DFT results

| Compound | System | Method | Spin density integrated over the atom's Voronoi cell [electrons] | Integrated s spin density inside the atomic PAW sphere [electrons] | Integrated p spin density inside the atomic PAW sphere [electrons] | d-projected spin magnetization within the atom's PAW sphere [electrons] |
|---|---|---|---|---|---|---|
| Si | complex formed by a C substitutional and an interstitial C atom, charge -1, spin 1/2, about C2v symmetry, nucleus: Si with 1 C at 1.89 Å and 3 Si at 2.35 to 2.42 Å, 1.89 Å from the atom with the most spin, mean of 2 alike | hybrid DFT (HSE06) | 0.008 | -0.004 | -0.012 | 0.011 |